Compound  Symmetry  System  Theory  Remark  Result  experiment
cubic InB₃N₄  P4̄3m, no. 215  -  GFN1-xTB (tight binding)  -  electron effective mass m* 0.65 m0  -
rhombohedral LiScS₂  R3̄m, no. 166  at 2 GPa  LDA  -  directional harmonic mean hole mass ⟨1/m_h*⟩⁻¹ 0.477 m0  -
trigonal SrBi₂O₆  P3̄1m, no. 162  -  PBEsol  -  incompressibility 80 GPa  -
WAlN2  P3m1  -  r2SCAN+rVV10+SOC  -  formation energy from the elements -0.77 eV/atom  -
Nb3V  Fm-3m  -  PET-OMAD-S (machine-learned potential)  -  modulus of rigidity (Hill average) 17.66 GPa; polycrystalline Young's modulus (Hill) 50.97 GPa; highest phonon frequency at q = 0 for the cell used in the calculation 234.0 cm^-1; ΔE_mix vs. Im3̄m V and Im3̄m Nb 46.77 meV per atom; Poisson's ratio (Hill) 0.443; longitudinal acoustic velocity (polycrystalline average) 4.545 km s⁻¹  -
tetragonal SrLa  P4/mmm, no. 123  -  PBEsol  -  incompressibility 20 GPa  -
tetragonal GaAlSb₂  P4̄m2, no. 115  +2.4% (001) biaxial strain  PET-OMAD-S (machine-learned potential)  -  cell volume per atom 29.5 Å³ per atom  -
HfWC  P3m1  -  r2SCAN  -  lowest zone-center optical phonon frequency (negative if imaginary) 116.9 cm^-1  -
cassiterite (tin(IV) oxide)  -  at 4 GPa  PBEsol  -  volume change -2.008 %  -
rhombohedral ScAlN₂  R3m, no. 160  uniaxial strain ε = +0.5% along [11̄00]  SevenNet-0+D3(BJ) (machine-learned potential)  -  strain energy 0.192 meV per atom; tension-positive uniaxial stress 0.991 GPa  -
trigonal AlBP₂  P3m1, no. 156  -  HSEsol  -  theoretical band gap 1.00 eV  -
cubic Ca₄SO₃  Pm3̄m, no. 221  -  LDA  -  electron effective mass m* 0.45 m0  -
trigonal GaBP₂  P3m1, no. 156  -  PBEsol  -  elastic-constant Debye temperature T_D 610.2 K  -
tetragonal BeZnS₂  P4̄m2, no. 115  -  PBEsol on HSE06 bands + SOC  doubtful  basal-plane hole mobility at room temperature 86.62 cm² V⁻¹ s⁻¹; hole mobility along the c axis at room temperature 90.44 cm² V⁻¹ s⁻¹; hole mobility along the stress direction at room temperature 86.62 cm² V⁻¹ s⁻¹; mean hole mobility transverse to the applied stress at room temperature 88.53 cm² V⁻¹ s⁻¹  -
GaAlN2  R3m  +1.6% biaxial strain in the (0001) plane  rev-vdW-DF2  -  directional harmonic mean hole mass ⟨1/m_h*⟩⁻¹ 0.475 m0; strain energy 7.660 meV per atom; mean in-plane stress σ_∥ (positive = tensile) 6.872 GPa  -
cubic dimagnesium silicide  -  uniaxial strain ε = -0.8% along [111]  PBEsol  -  speed of sound (shear waves, polycrystal) 4.707 km s⁻¹; elastic-constant Debye temperature T_D 560.4 K  unstrained Mg2Si (Fm-3m): Debye temperature = 398 K